Computed values

reaction MoCp2Cl2* + O* → Mo(cyclo[CCHCHCHCH])CpCl2* + OH* on Mo(110) precovered with 9.1 O per nm², in-plane cell area 1.75 nm²
functional: r²SCAN+rVV10//rev-vdW-DF2
remark: the same calculation in rev-vdW-DF2 missed its lab check on clean surfaces' barriers; the barrier may be far too high, as the path may not begin at the reactant's lowest pose
activation barrier from the separately adsorbed reactants: 1.63 eV